DFT results

crystal	space group	system	functional	result
L12 TiPt$_{3}$	Pm$\bar{3}$m	-	PBEsol	density of states N(E) averaged over approximately E$_{F}$ ± 0.2 eV 0.424 states/eV per atom; Fermi-surface average of v$_{F}$ 2.594 10⁵ m/s; Hill-averaged shear modulus G$_{H}$ 125.1 GPa; polycrystalline Young's modulus (Hill) 324.8 GPa; elastic tensor component C$_{11}$ 387.8 GPa; elastic tensor component C$_{12}$ 208.0 GPa
Ni2In-type dicobalt germanide	-	P = 20 GPa	LDA	density of states N(E) averaged over approximately E$_{F}$ ± 0.2 eV 0.967 states/eV per atom